crystal & symmetry & system & theory & result \\
\hline
Sn₂In₂AuSb & P2/m & (1+1) SL & PBEsol & volume 27.1 Å³/atom \\
ordered Sn₀.₅Ge₀.₅Te & - & atomically thin sheet, 0°-stacked bilayer with Sn directly above non-interfacial Te & r2SCAN+rVV10 & calculated band gap 0.00 eV \\
IrFe₃Ti₂Hf₂ & P4mm & (2+2) SL & PET-OMat-S (machine-learned potential) & bulk modulus 174 GPa \\
Pd₂Zr₂Hf₂AgMg & P4mm & (2+2) SL & PBEsol & formation energy -0.41 eV/atom \\